Simulation summary

At the r²SCAN+rVV10, harmonic level, Ag$_{2}$GeTe$_{3}$ in Imm2 shows an RMS displacement of Ag along one axis at 298 K (r2SCAN+rVV10) of 0.1917 Å.